Calculated properties

According to DFT-PBE, a cadmium substitutional on aluminum in Al₄CuPt (space group I422) (on 1 of 16 sublattice sites) has a unit-cell edge length a of 6.171 Å, a lattice parameter c of 5.016 Å, an avg. dopant–NN distance (15 neighbors) of 3.063 Å and a change in cell volume per atom of 1.605 %. According to DFT-PBE, the (112̄0) surface of K₄P₂Zn (space group R3̄m) (thickness t = 11.3 Å) has a mean NN distance of 2.785 Å, a film thickness t from the outermost nuclear positions of 8.641 Å and a minimum nearest-neighbour distance of 2.219 Å. According to hybrid DFT (HSE06), the (112̄0) surface of AsBrCd₂ (space group P3m1) (thickness t = 8.9 Å) has an E_vac − E_CBM of 3.97 eV. At the DFT (r2SCAN) level, ordered ZnS₀.₇₅Te₀.₂₅ (space group Amm2) shows an average volume per atom of 21.5 A^3/atom. According to DFT-PBE, the (100) surface of AlCuNi (space group Imm2) (thickness t = 9.7 Å) has a near-Fermi-level density of states (DOS, window half-width ≈ 0.2 eV) of 0.501 states/eV per atom. According to DFT-PBE, the (112̄0) surface of ordered PbS₀.₆Te₀.₄ (space group R3̄m) (thickness t = 8.6 Å) has an E_vac − E_CBM of 3.53 eV. At the DFT (r2SCAN) level, a manganese substitutional on cobalt in CoFeNi (space group I4mm) (on 1 of 9 sublattice sites) shows a near-Fermi-level density of states (DOS, window half-width ≈ 0.4 eV) of 0.691 states/eV per atom, a near-EF spin polarization of -61.07 %, a net spin magnetic moment per cell of 49.68 μ_B and a largest atomic spin magnetic moment of 3.301 μ_B. According to DFT-PBE, the (110) surface of NiPtSi₂ (space group P4mm) (thickness t = 6.9 Å) has a work function Φ of 5.01 eV. According to DFT (r2SCAN), a potassium substitutional on sodium in AlI₄Na (space group Pnma) (on 1 of 4 sublattice sites) has a unit-cell edge length a of 15.23 Å, a cell parameter along the b axis of 8.237 Å, a lattice parameter c of 8.325 Å, an avg. dopant–NN distance (6 neighbors) of 3.536 Å and a change in cell volume per atom of 3.446 %. According to SevenNet-0 (machine-learned potential), the (100) surface of TaW (space group Cmmm) (8.1 Å film) has a γ_surf of 3.34 J m⁻². According to DFT (r2SCAN), the (112̄0) surface of ordered HgS₀.₆Te₀.₄ (space group R3m) (thickness t = 4.4 Å) has a calculated lowest direct band-gap energy E_dir of 1.631 eV. As measured, Cs2SnCl6 (Fm-3m) has a = 10.37 Å (K2PtCl6 type (J1_1)). According to DFT-PBEsol, vacancy-ordered double perovskite Cs2SnCl6 (space group Fm-3m) has a density ρ of 3.581 g/cm³, a mean NN distance of 2.720 Å, a unit-cell edge length a of 10.35 Å and an average nearest-neighbor distance around Cs (CN = 12) of 3.661 Å. According to PET-OMat-S (machine-learned potential), L12 MgAg3 (space group Pm-3m) has a ΔEf of -0.17 eV per atom. At the MACE-MPA-0 (machine-learned potential) level, N₃TiZr₂ (space group P3̄m1) shows a ΔEf of -1.71 eV per atom. According to HSE06@PBE, the (100) surface of In2AlN3 (space group Cmc21) (5.1 Å film) has an E_vac − E_CBM of 4.21 eV. At the revTPSS level, a neutral magnesium-site vacancy in ordered Mg₂Sn₀.₅Si₀.₅O₄ (space group F4̄3m) (28 atoms/cell) shows a net spin magnetic moment per cell of 2 μ_B and a largest atomic spin magnetic moment of 0.415 μ_B. At the DFT-PBE level, GeMnP₂Se₆ (space group C2) (remark: doubtful: it includes the strain energy of another functional's geometry) shows a ΔEf of -0.20 eV per atom. At the DFT-PBE level, a (001) thin film of Fe (thickness ≈ 8 Å, Co substituted for the outermost Fe) (remark: doubtful: the cells may be in different spin or electronic states, so their differences needn't come from the stated change) shows a near-Fermi-level density of states (DOS, window half-width ≈ 0.2 eV) of 1.178 states/eV per atom. According to DFT-PBE, ordered PdTe₀.₇₅S₁.₂₅ (space group R3) (remark: doubtful: the cell and its end members may not have kept one structure) has an energy relative to the composition-weighted average of PdTe₂ and PdS₂ in their Pa3̄ forms of 32.48 meV/atom. At the PBE0@PBE level, the (010) surface of CaF₄Zn (space group Cmmm) (thickness t = 10.6 Å) shows an E_vac − E_CBM of 2.35 eV. According to DFT (r2SCAN), the (001) surface of orthorhombic Ca₂Sn (thickness t = 14.4 Å) has a work function Φ of 3.23 eV. At the DFT (r2SCAN) level, a niobium substitutional on vanadium in a sheet of Se₂V (25% Nb-doped, at an in-plane biaxial strain of +1.5%) (remark: not the ground state; doubtful) shows a work function Φ of 5.09 eV. According to SevenNet-l3i5 (machine-learned potential), a neutral Ti vacancy in cubic SrTiO3 (space group Pm-3m) (40-atom cell, from the pure elements) has an E_f of 14.47 eV. According to PBE+D3(BJ), In2TeSe (space group R3m) has an average volume per atom of 32.1 A^3/atom. According to DFT (LDA), a neutral zirconium-site vacancy in ordered SrZr₀.₅Ti₀.₅O₃ (space group I4/m) (40-atom supercell, elemental reference states) (remark: doubtful: it includes the strain energy of another functional's geometry) has an E_f of 17.00 eV. According to AM05, S₄VW (space group P6̄m2) has a near-Fermi-level density of states (DOS, window half-width ≈ 0.4 eV) of 0.358 states/eV per atom, a near-EF spin polarization of -10.46 % and a largest atomic spin magnetic moment of 0.485 μ_B. At the DFT (r2SCAN) level, the (100) surface of Al₂AsGaSb₂ (space group Imm2) (thickness t = 10.7 Å) shows a calculated lowest direct band-gap energy E_dir of 1.308 eV. At the DFT (LDA) level, a 2D slab of S₂Se₂SnZr (space group P2/m) (1L) (remark: doubtful) shows a near-Fermi-level density of states (DOS, window half-width ≈ 0.2 eV) of 0.178 states/eV per atom. According to DFT-PBEsol, AsCa₆NSb₂ (space group Fm3̄m) has a ΔEf of -1.06 eV per atom. At the PET-OMat-S (machine-learned potential) level, the (112̄0) surface of CoCu₂Ru (space group P3m1) (thickness t = 3.9 Å) shows a γ_surf of 2.15 J m⁻². According to DFT (r2SCAN), the (11-20) surface of Y2ScGaN4 (space group R3m) (4.9 Å film) has a VBM depth below vacuum of 3.45 eV. According to DFT (r2SCAN), Hf3ZrN4 (space group Pm-3m) has a near-Fermi-level density of states (DOS, window half-width ≈ 0.4 eV) of 0.300 states/eV per atom and an energy relative to the composition-weighted average of HfN and ZrN in their Fm3̄m forms of 1.227 meV/atom.